Calculated properties

formula, space group, system, theory, remark, result
Os (osmium), P63/mmc, "manganese diffusing by the vacancy mechanism, occupying the Os lattice site, associated with a missing Os atom", r2SCAN, -, "QB(Mn, TS) from Bader charge analysis 0.73 e; transition-state manganese magnetic moment 2.65 μ_B; relaxation volume at the saddle point -2.9 Å³; shortest Mn–Os separation in the transition-state geometry 2.42 Å"
Ru, P63/mmc, "Mn on Ru's site, 96-site supercell", r2SCAN, -, Mn Bader charge 0.69 e; closest Mn-Ru contact 2.65 Å; displacement of Mn from the ideal lattice site 0.00 Å; Mn coordination number (CN) 12; relaxation volume ΔV_rel -0.3 Å³; minimum principal value of the elastic dipole tensor Pij -1.1 eV
OsAl, Pm-3m, "manganese diffusing by the vacancy mechanism, occupying the Al lattice site, associated with a missing Al atom", r2SCAN, -, "QB(Mn, TS) from Bader charge analysis -0.05 e; transition-state manganese magnetic moment 3.18 μ_B; relaxation volume at the saddle point 3.4 Å³; shortest Mn–Al separation in the transition-state geometry 2.39 Å; shortest Mn–Os separation in the transition-state geometry 2.62 Å"
H-terminated Si(100)-(2×1) (one H per dimer atom), -, "Mn atom (in C7H9Mn; bonded to 5 C, and to Si of the surface) of the adsorbed product of the step Si-H* + Mn(EtCp)2 → Si-Mn(EtCp)* + EtCpH, adsorption density 0.85 nm⁻²", r2SCAN on r2SCAN+rVV10 geometries, the product may have lower forms, atoms-in-molecules (AIM) charge on Mn in the ground state 0.94 e; ground-state spin moment localized on Mn 4.13 μ_B